First-principles data

Formula, Space group, Method, E_f [eV per atom]
Mg2Zr3Pd3, P63/mcm, r2SCAN meta-GGA, -0.56
Mg4Pd7Ga6, Im-3m, r2SCAN meta-GGA, -0.62